Simulation summary

Q: What does DD-PBE0 on HSE06 geometries give for the C_i defect in monoclinic zirconium dioxide (charge +3, spin 1/2, about C1 symmetry, nucleus: Zr with 7 O at 2.02 to 2.37 Å, 4.56 Å from the atom with the most spin) (remark: this charge is never the stable one)?
A: The quadrupolar coupling constant of ⁹¹Zr is -38.8 MHz and the Voronoi spin population of the atom is 0.006 electrons.

Q: What does PBEsol on HSE06 geometries give for a vacancy of O next to a vacancy of Zr in HfZrO4 (Pc) (polar orthorhombic phase, Hf and Zr in alternate (001) planes, charge -3, spin 1/2, on the O site with 1 Hf and 2 Zr at a mean 2.11 Å, about C1 symmetry, nucleus: Zr with 6 O at 2.00 to 2.28 Å, with the most spin)?
A: The quadrupolar coupling constant of ⁹¹Zr is -37.1 MHz and the Voronoi spin population of the atom is 0.277 electrons.